Relaxed structures from a DFT study of Cd on Si's site at the perfect screw dislocation in Si (Fd-3m)

They can include metastable forms and reference structures, such as a clean host or a free molecule. Learned potentials proposed many of the starting structures, and made any amorphous part.

The defect in the dipole's cell (CdSi575, charge +1, net moment 1 μB), relaxed in r2SCAN:
576
Lattice="20.3435 -18.8596 1.9249 19.8426 18.8596 -1.9245 0 0 15.3992" pbc="T T T"
Si 28.894 9.824 -0.968
Si 13.284 8.966 -0.682
Si 26.659 9.087 -0.75
Si 24.432 5.973 -0.567
Si 13.278 6.611 -0.618
Si 24.412 13.009 -0.581
Si 17.763 5.878 -0.459
Si 19.98 6.685 -0.454
Si 19.973 9.042 -0.497
Si 15.503 9.773 -0.55
Si 22.195 9.844 -0.543
Si 15.503 12.131 -0.518
Si 22.189 12.203 -0.489
Si 17.722 12.934 -0.447
Si 17.79 3.524 -0.317
Si 17.701 15.289 -0.318
Si 19.913 16.103 -0.297
Si 19.85 18.455 -0.05
Si 15.733 0.366 -0.019
Si 22.322 0.425 -0.035
Si 39.062 0.387 0.003
Si 13.569 -0.45 0.055
Si 5.595 0.44 0.081
Si 28.823 0.57 0.115
Si 24.653 -3.49 0.423
Si 13.504 -2.809 0.366
Si 5.485 2.785 0.362
Si 34.53 3.477 0.37
Si 32.312 2.655 0.479
Si 11.319 -3.698 0.645
Si 26.86 -2.652 0.585
Si 7.716 3.51 0.615
Si 11.308 -6.016 0.716
Si 7.709 5.885 0.714
Si 30.03 6.691 0.825
Si 29.135 -9.018 0.945
Si 29.133 -6.645 0.876
Si 30.029 9.045 0.908
Si 9.056 -6.679 1.037
Si 9.924 9.02 0.986
Si 27.779 6.033 1.14
Si 9.923 6.654 1.061
Si 31.357 -5.897 1.193
Si 27.781 3.721 1.186
Si 12.16 9.763 1.199
Si 25.547 9.849 1.228
Si 31.349 -3.523 1.279
Si 25.545 12.214 1.294
Si 6.763 -2.664 1.377
Si 12.203 2.679 1.357
Si 14.409 5.845 1.352
Si 16.631 6.647 1.441
Si 23.325 6.706 1.394
Si 16.625 9.003 1.391
Si 23.32 9.064 1.366
Si 18.846 9.807 1.429
Si 14.379 12.914 1.394
Si 4.545 -3.487 1.496
Si 33.58 -2.799 1.529
Si 25.561 2.921 1.451
Si 14.424 3.487 1.498
Si 21.103 5.908 1.477
Si 18.838 12.162 1.472
Si 21.056 12.967 1.46
Si 10.284 -0.549 1.607
Si 18.914 2.738 1.641
Si 21.124 3.553 1.612
Si 21.029 15.321 1.6
Si 25.536 0.625 1.72
Si 33.471 -0.454 1.789
Si 2.197 0.416 1.904
Si 12.403 0.355 1.89
Si 18.987 0.388 1.914
Si 35.697 0.361 1.898
Si 16.781 -0.43 1.962
Si 6.676 -0.339 2.028
Si 23.418 -0.348 1.959
Si 19.157 -16.121 2.174
Si 21.369 -15.305 2.201
Si 21.31 -3.519 2.237
Si 16.833 -2.781 2.196
Si 35.653 2.705 2.25
Si 21.347 -12.95 2.335
Si 19.096 -6.69 2.348
Si 14.621 -3.585 2.296
Si 23.536 -2.701 2.3
Si 4.36 3.574 2.288
Si 16.885 -12.214 2.368
Si 23.565 -12.146 2.416
Si 16.878 -9.855 2.423
Si 19.101 -9.049 2.387
Si 14.634 -5.939 2.423
Si 21.318 -5.88 2.367
Si 14.662 -13.019 2.451
Si 23.564 -9.787 2.453
Si 25.787 -6.617 2.541
Si 10.154 -2.773 2.514
Si 28.969 0.59 2.536
Si 31.17 3.5 2.517
Si 12.42 -9.08 2.616
Si 25.783 -8.978 2.598
Si 12.419 -6.734 2.628
Si 28.01 -5.824 2.748
Si 28.013 -3.422 2.669
Si 8.812 2.869 2.661
Si 31.16 5.86 2.675
Si 8.709 0.562 2.935
Si 28.894 9.829 2.89
Si 7.934 -5.866 3.03
Si 28.923 2.855 3.012
Si 32.506 -6.745 3.115
Si 11.058 5.85 3.052
Si 26.666 6.711 3.134
Si 26.664 9.071 3.131
Si 7.946 -3.497 3.153
Si 30.253 -2.774 3.231
Si 11.06 3.483 3.19
Si 13.282 6.635 3.236
Si 13.277 8.997 3.172
Si 24.443 5.928 3.32
Si 15.503 9.782 3.3
Si 22.192 9.836 3.305
Si 15.497 12.138 3.33
Si 24.409 12.998 3.258
Si 34.712 -3.589 3.444
Si 24.455 3.566 3.438
Si 17.755 5.87 3.388
Si 19.975 6.678 3.393
Si 19.969 9.034 3.351
Si 22.187 12.195 3.358
Si 17.716 12.941 3.404
Si 36.924 -2.785 3.546
Si 3.395 -2.719 3.478
Si 15.562 2.699 3.48
Si 17.777 3.514 3.528
Si 17.693 15.297 3.535
Si 22.239 2.772 3.559
Si 19.905 16.107 3.558
Cd 26.859 -0.357 3.71
Si 3.241 -0.379 3.818
Si 36.871 -0.431 3.773
Si 15.604 0.357 3.837
Si 22.29 0.424 3.839
Si 32.496 0.362 3.835
Si 39.079 0.383 3.828
Si 19.832 18.457 3.823
Si 13.379 -0.458 3.936
Si 20.101 -0.404 3.863
Si 5.406 0.436 3.899
Si 22.493 -16.094 4.1
Si 18.029 -15.345 4.131
Si 17.952 -3.569 4.136
Si 20.164 -2.754 4.122
Si 30.363 -0.544 4.074
Si 13.489 -2.802 4.214
Si 5.472 2.795 4.213
Si 34.514 3.488 4.234
Si 18.005 -12.989 4.273
Si 24.686 -12.931 4.343
Si 20.225 -12.182 4.269
Si 20.216 -9.825 4.315
Si 15.755 -6.723 4.335
Si 22.429 -6.665 4.32
Si 17.973 -5.923 4.265
Si 24.65 -3.501 4.307
Si 13.547 -12.234 4.422
Si 15.759 -9.079 4.364
Si 22.439 -9.024 4.364
Si 24.653 -5.87 4.434
Si 32.289 2.682 4.366
Si 26.909 -12.15 4.518
Si 13.541 -9.883 4.494
Si 26.909 -9.794 4.536
Si 11.257 -3.525 4.46
Si 7.656 3.684 4.501
Si 11.265 -5.9 4.553
Si 26.887 -2.806 4.604
Si 7.669 6.004 4.58
Si 29.144 -6.679 4.72
Si 30.015 6.637 4.669
Si 29.138 -9.042 4.782
Si 9.929 9.025 4.838
Si 30.014 9.005 4.752
Si 9.05 -6.667 4.897
Si 9.921 6.666 4.906
Si 31.4 -6.022 5.029
Si 27.801 5.845 5
Si 31.418 -3.703 5.094
Si 27.818 3.45 5.079
Si 12.159 9.773 5.076
Si 25.532 9.869 5.075
Si 25.531 12.224 5.147
Si 6.772 -2.696 5.197
Si 12.212 2.649 5.234
Si 14.407 5.833 5.198
Si 23.314 6.704 5.244
Si 16.625 9.001 5.239
Si 23.314 9.064 5.215
Si 4.551 -3.504 5.334
Si 25.595 2.684 5.325
Si 21.094 5.907 5.327
Si 16.629 6.642 5.291
Si 18.847 9.806 5.277
Si 18.842 12.164 5.318
Si 14.382 12.914 5.253
Si 21.062 12.97 5.306
Si 33.6 -2.812 5.375
Si 14.431 3.47 5.351
Si 21.039 15.328 5.445
Si 8.689 0.532 5.456
Si 18.902 2.736 5.487
Si 21.112 3.553 5.461
Si 33.654 -0.453 5.675
Si 6.571 -0.372 5.733
Si 18.966 0.385 5.738
Si 16.776 -0.436 5.764
Si 23.353 -0.413 5.813
Si 25.542 0.322 5.807
Si 2.196 0.413 5.802
Si 35.822 0.362 5.755
Si 12.299 0.324 5.883
Si 19.162 -16.126 6.018
Si 21.374 -15.317 6.046
Si 16.823 -2.786 6.036
Si 14.611 -3.595 6.14
Si 21.262 -3.553 6.088
Si 35.67 2.702 6.092
Si 4.356 3.57 6.144
Si 21.349 -12.962 6.183
Si 16.88 -12.215 6.221
Si 19.093 -9.058 6.24
Si 19.079 -6.704 6.203
Si 21.297 -5.905 6.222
Si 23.471 -2.754 6.162
Si 14.658 -13.015 6.314
Si 23.568 -12.162 6.266
Si 16.872 -9.859 6.276
Si 23.559 -9.807 6.303
Si 14.628 -5.95 6.264
Si 12.403 -9.095 6.438
Si 25.786 -9.034 6.444
Si 12.404 -6.736 6.43
Si 25.78 -6.674 6.394
Si 8.821 2.754 6.368
Si 31.12 3.476 6.414
Si 28.044 -3.602 6.536
Si 10.163 -2.882 6.506
Si 31.133 5.846 6.538
Si 28.019 -5.949 6.618
Si 30.34 -0.58 6.634
Si 28.889 9.808 6.731
Si 10.265 -0.577 6.785
Si 7.917 -5.863 6.888
Si 30.276 -2.89 6.941
Si 11.041 5.846 6.897
Si 26.657 6.702 6.927
Si 26.657 9.057 6.947
Si 32.505 -6.732 7.012
Si 7.915 -3.497 7.032
Si 28.911 2.741 7.046
Si 11.028 3.478 7.013
Si 13.284 8.964 7.017
Si 24.447 5.89 7.135
Si 13.278 6.609 7.081
Si 15.503 9.773 7.15
Si 24.411 13.009 7.117
Si 17.76 5.877 7.24
Si 19.978 6.684 7.246
Si 19.971 9.04 7.203
Si 22.194 9.842 7.155
Si 15.503 12.131 7.181
Si 22.188 12.203 7.21
Si 34.712 -3.591 7.3
Si 3.414 -2.72 7.32
Si 15.577 2.706 7.338
Si 24.458 3.514 7.261
Si 17.721 12.934 7.252
Si 36.921 -2.783 7.407
Si 22.232 2.751 7.395
Si 17.787 3.523 7.383
Si 17.702 15.289 7.382
Si 19.912 16.106 7.403
Si 32.381 0.32 7.542
Si 19.851 18.457 7.647
Si 3.371 -0.377 7.676
Si 20.038 -0.415 7.712
Si 36.873 -0.433 7.668
Si 15.732 0.364 7.678
Si 22.227 0.403 7.691
Si 39.062 0.387 7.699
Si 13.567 -0.452 7.754
Si 26.653 -0.418 7.764
Si 5.596 0.44 7.781
Si 22.487 -16.093 7.96
Si 18.038 -15.34 7.975
Si 17.929 -3.572 7.987
Si 20.137 -2.763 7.975
Si 28.768 0.522 7.968
Si 18.01 -12.987 8.12
Si 20.228 -12.183 8.115
Si 17.956 -5.927 8.117
Si 24.635 -3.524 8.136
Si 13.502 -2.812 8.065
Si 5.485 2.784 8.062
Si 34.524 3.469 8.074
Si 24.687 -12.934 8.203
Si 20.217 -9.829 8.163
Si 15.747 -9.085 8.216
Si 22.438 -9.029 8.213
Si 15.738 -6.729 8.188
Si 22.428 -6.673 8.168
Si 32.306 2.645 8.19
Si 13.522 -12.233 8.277
Si 13.519 -9.869 8.344
Si 24.651 -5.88 8.274
Si 11.317 -3.703 8.345
Si 26.862 -2.734 8.317
Si 7.716 3.506 8.316
Si 26.902 -12.138 8.418
Si 26.907 -9.79 8.418
Si 11.304 -6.023 8.416
Si 7.709 5.88 8.417
Si 30.014 6.668 8.528
Si 29.157 -6.712 8.594
Si 30.02 9.028 8.609
Si 29.148 -9.066 8.651
Si 9.052 -6.691 8.736
Si 9.929 9.003 8.7
Si 27.764 5.998 8.847
Si 9.926 6.642 8.768
Si 31.366 -5.913 8.894
Si 27.749 3.678 8.91
Si 12.163 9.756 8.901
Si 25.547 9.843 8.919
Si 31.367 -3.537 8.981
Si 25.545 12.21 8.988
Si 6.763 -2.664 9.076
Si 12.202 2.68 9.058
Si 14.408 5.845 9.052
Si 16.629 6.647 9.141
Si 23.328 6.685 9.077
Si 16.623 9.003 9.091
Si 23.323 9.051 9.052
Si 18.844 9.807 9.128
Si 14.382 12.912 9.096
Si 4.544 -3.487 9.195
Si 33.592 -2.804 9.228
Si 25.569 2.779 9.209
Si 14.423 3.487 9.199
Si 21.103 5.9 9.173
Si 18.837 12.163 9.172
Si 21.054 12.97 9.156
Si 10.286 -0.549 9.307
Si 18.911 2.733 9.339
Si 21.124 3.543 9.312
Si 21.028 15.324 9.299
Si 33.482 -0.457 9.485
Si 23.326 -0.394 9.643
Si 2.197 0.417 9.602
Si 12.405 0.355 9.59
Si 18.963 0.385 9.629
Si 25.488 0.426 9.576
Si 35.705 0.361 9.593
Si 16.764 -0.433 9.669
Si 6.676 -0.339 9.729
Si 19.156 -16.122 9.872
Si 21.367 -15.307 9.899
Si 21.269 -3.547 9.93
Si 16.824 -2.786 9.9
Si 35.659 2.704 9.949
Si 21.345 -12.953 10.035
Si 19.081 -6.704 10.049
Si 14.613 -3.59 9.998
Si 23.48 -2.734 9.991
Si 4.36 3.574 9.988
Si 16.879 -12.222 10.068
Si 23.564 -12.152 10.116
Si 16.871 -9.863 10.124
Si 19.092 -9.06 10.087
Si 14.627 -5.945 10.124
Si 21.299 -5.9 10.067
Si 14.656 -13.027 10.153
Si 23.562 -9.795 10.154
Si 25.788 -6.638 10.242
Si 10.155 -2.774 10.213
Si 31.158 3.484 10.23
Si 12.412 -9.091 10.316
Si 25.782 -8.992 10.297
Si 12.413 -6.743 10.329
Si 28.044 -3.515 10.339
Si 28.027 -5.881 10.441
Si 8.812 2.867 10.363
Si 31.154 5.85 10.378
Si 28.805 0.555 10.492
Si 8.71 0.561 10.636
Si 28.893 9.832 10.587
Si 7.934 -5.869 10.727
Si 28.911 2.865 10.746
Si 32.512 -6.752 10.818
Si 11.058 5.849 10.76
Si 26.66 6.725 10.827
Si 26.662 9.08 10.826
Si 7.946 -3.499 10.851
Si 30.261 -2.788 10.921
Si 11.06 3.482 10.895
Si 13.283 6.634 10.938
Si 13.277 8.996 10.876
Si 24.44 5.934 11.007
Si 19.971 9.033 11.048
Si 15.503 9.781 11.002
Si 22.191 9.837 10.991
Si 15.497 12.138 11.034
Si 22.187 12.195 11.049
Si 24.409 12.997 10.953
Si 34.716 -3.592 11.148
Si 24.451 3.579 11.127
Si 17.756 5.87 11.087
Si 19.976 6.676 11.09
Si 17.716 12.941 11.105
Si 36.927 -2.785 11.247
Si 3.394 -2.718 11.178
Si 15.563 2.699 11.18
Si 17.779 3.514 11.228
Si 17.693 15.298 11.238
Si 22.244 2.766 11.257
Si 19.905 16.107 11.259
Si 26.779 -0.346 11.419
Si 3.24 -0.378 11.518
Si 36.878 -0.431 11.47
Si 15.602 0.358 11.546
Si 32.517 0.361 11.527
Si 39.084 0.385 11.526
Si 19.831 18.458 11.524
Si 13.378 -0.457 11.641
Si 20.094 -0.405 11.572
Si 5.405 0.437 11.599
Si 22.28 0.417 11.551
Si 22.493 -16.094 11.799
Si 18.033 -15.344 11.83
Si 17.948 -3.57 11.839
Si 20.158 -2.755 11.825
Si 30.406 -0.56 11.786
Si 13.49 -2.802 11.917
Si 5.471 2.796 11.914
Si 34.527 3.492 11.934
Si 18.007 -12.987 11.972
Si 24.686 -12.932 12.043
Si 20.227 -12.18 11.969
Si 20.219 -9.823 12.014
Si 15.753 -6.725 12.036
Si 22.436 -6.659 12.016
Si 17.97 -5.924 11.967
Si 24.639 -3.489 11.973
Si 13.54 -12.24 12.123
Si 15.756 -9.082 12.064
Si 22.441 -9.018 12.063
Si 24.659 -5.852 12.12
Si 26.857 -2.664 12.105
Si 32.308 2.685 12.061
Si 26.909 -12.152 12.219
Si 13.538 -9.887 12.195
Si 26.909 -9.797 12.239
Si 11.258 -3.524 12.161
Si 7.656 3.685 12.202
Si 11.266 -5.899 12.253
Si 7.668 6.005 12.281
Si 29.147 -6.687 12.428
Si 30.024 6.663 12.367
Si 29.138 -9.046 12.489
Si 9.925 9.034 12.546
Si 30.023 9.024 12.452
Si 9.05 -6.665 12.595
Si 9.918 6.673 12.612
Si 31.402 -6.026 12.728
Si 27.805 5.906 12.701
Si 31.416 -3.708 12.796
Si 27.808 3.538 12.772
Si 12.158 9.776 12.778
Si 25.531 9.879 12.771
Si 25.531 12.23 12.844
Si 6.773 -2.696 12.895
Si 12.213 2.649 12.936
Si 14.409 5.833 12.9
Si 23.306 6.733 12.925
Si 16.627 9.001 12.939
Si 23.309 9.083 12.905
Si 4.551 -3.504 13.031
Si 25.584 2.799 13.047
Si 21.097 5.91 13.025
Si 16.631 6.642 12.991
Si 18.85 9.805 12.975
Si 18.843 12.163 13.017
Si 14.38 12.915 12.956
Si 21.065 12.967 13.004
Si 33.599 -2.811 13.076
Si 14.432 3.471 13.053
Si 21.041 15.325 13.144
Si 8.689 0.532 13.157
Si 18.907 2.738 13.187
Si 21.117 3.554 13.159
Si 25.686 0.455 13.339
Si 6.57 -0.372 13.432
Si 33.674 -0.45 13.368
Si 16.785 -0.432 13.472
Si 23.467 -0.368 13.472
Si 2.195 0.415 13.503
Si 18.978 0.388 13.45
Si 35.837 0.364 13.454
Si 12.298 0.325 13.586
Si 19.166 -16.124 13.718
Si 21.377 -15.313 13.746
Si 16.83 -2.782 13.741
Si 14.618 -3.59 13.843
Si 21.292 -3.527 13.782
Si 23.506 -2.709 13.84
Si 35.68 2.704 13.791
Si 4.356 3.575 13.844
Si 21.353 -12.957 13.883
Si 16.886 -12.208 13.921
Si 19.1 -9.047 13.939
Si 19.094 -6.691 13.902
Si 21.314 -5.883 13.918
Si 14.666 -13.01 14.012
Si 23.572 -12.154 13.965
Si 16.879 -9.851 13.975
Si 23.564 -9.797 14.002
Si 14.633 -5.944 13.965
Si 12.41 -9.083 14.137
Si 25.79 -9.013 14.139
Si 12.409 -6.727 14.13
Si 25.786 -6.65 14.082
Si 8.82 2.755 14.068
Si 31.144 3.504 14.096
Si 28.005 -3.488 14.155
Si 10.163 -2.881 14.206
Si 31.148 5.869 14.232
Si 28.006 -5.858 14.278
Si 30.397 -0.586 14.272
Si 10.264 -0.576 14.487
Si 7.918 -5.859 14.587
Si 30.259 -2.879 14.631
Si 11.041 5.847 14.596
Si 26.657 6.743 14.63
Si 32.501 -6.729 14.715
Si 7.916 -3.494 14.731
Si 28.931 2.804 14.698
Si 11.028 3.479 14.713
Si 24.433 3.635 14.931
Si 34.706 -3.59 15.003
Si 3.415 -2.722 15.019
Si 15.581 2.707 15.038
Si 36.918 -2.783 15.109
Si 22.244 2.776 15.1
Si 32.402 0.329 15.234
Si 3.371 -0.377 15.376
Si 20.104 -0.396 15.407
Si 36.873 -0.433 15.372
Si 26.689 -0.333 15.367
Si 22.488 -16.091 15.66
Si 18.045 -15.336 15.676
Si 17.955 -3.557 15.688
Si 20.171 -2.745 15.675
Si 18.016 -12.981 15.819
Si 20.233 -12.175 15.814
Si 17.971 -5.914 15.816
Si 24.688 -12.928 15.902
Si 20.225 -9.819 15.862
Si 15.757 -9.073 15.914
Si 22.445 -9.014 15.91
Si 15.751 -6.717 15.887
Si 22.441 -6.656 15.866
Si 13.535 -12.217 15.974
Si 13.53 -9.855 16.042
Si 24.663 -5.851 15.965
Si 26.903 -12.127 16.117
Si 26.906 -9.774 16.114
